DFT results

- α-cristobalite SiO2(101) slab bearing 4.9 single silanols (≡Si-OH) per square nanometer of surface, band of the Si-O stretch of OH bonded to Si (2 modes per cell) at the reacting site before the step O-Ru(C5H5)* + H2O + H2O → O-Ru(OH)* + CpH + H2O (earlier: RuCp2 binds at O-H and loses Cp as CpH), supercell cross-section 1.6 nm²: rev-vdW-DF2 bond length averaged over the stretching bonds 1.643 Å